| formula | space group | functional | average DOS within approximately ±0.2 eV of the Fermi level [states/eV per atom] |
|---|---|---|---|
| Ir2PtCuAl4 | C222 | vdW-DF3-opt1 | 0.306 |
| HfNbSe$_3$Te | No. 156 | DFT (LDA) | 0.542 |